Simulation summary

formula & symmetry & method & result \\
\hline
Ge2LaRh3 & P6/mmm, #191 & r2SCAN & magnetic moment 0.0 μB/atom \\
LaLiP2Sn & C2/m, #12 & r2SCAN & enthalpy of formation -0.9 eV per atom \\
double perovskite Ba2Co4Gd2O11 & - & r2SCAN & maximum local magnetic moment 6.91 μ_B; μ0M 0.22 T; Fermi-level spin polarization magnitude 25 %; FM stabilisation energy against the most favourable competing order -42 meV per magnetic atom \\
AlIRb2S2 & Cccm, #66 & HSEsol & theoretical E_gap 4.3 eV \\